crystal  symmetry  system  theory  result
ZnInGeAs3  Cm  -  the study of doping limits (r2SCAN+rVV10, against HSE06's band edges)  depth of the n-type pinning level below the bottom of the conduction band -0.25 eV; E<sub>F</sub> − E<sub>V</sub> at the p-type doping limit -0.25 eV; minimum of the electron and hole doping limits -0.25 eV
TlDy<sub>15</sub>O<sub>23</sub>(O<sub>2</sub>)  #1  -  r²SCAN  separation between the STH level and the top of the valence band 2.52 eV; self-trapping energy E<sub>ST</sub> of a hole 1.20 eV
Sc<sub>3</sub>HfC<sub>2</sub>  #156  -  r²SCAN  G-modulus 65 GPa; Young's modulus 159 GPa
ScPd5Si  P4/mmm  -  r²SCAN  K<sub>0</sub> 170 GPa
Y<sub>14</sub>H<sub>3</sub>O<sub>14</sub>F<sub>11</sub>  #146  -  r²SCAN  volume per atom 13.1 Å^3/atom
Co<sub>3</sub>Zn<sub>4</sub>  #139  -  r²SCAN  calculated bandgap 0.00 eV
copper(II) chromate (CuCrO<sub>4</sub>)  #4  (0 1 0) surface  r2SCAN+U+rVV10  γ<sub>surf</sub> 0.28 J m⁻²
Ag<sub>3</sub>S  #162  -  r2SCAN+rVV10  heat of formation 0.00 eV per atom
Li15CuAl16O32  P3m1  -  HSE  heat of formation -2.77 eV per atom
Ni<sub>4</sub>GeO<sub>6</sub>  #12  -  r2SCAN+U  calculated bandgap 2.98 eV
Rb5Li4CuMg2Zn3TeS9  Imm2  P on S's site  r2SCAN+rVV10, against HSE06's band edges  deepest defect energy level (above the VBM or below the CBM, whichever is closer) 0.22 eV; dopant acceptor ionization energy E<sub>A</sub> − E<sub>V</sub> 0.22 eV
TiCo<sub>7</sub>Ga<sub>16</sub>  #139  -  r²SCAN  heat of formation -0.19 eV per atom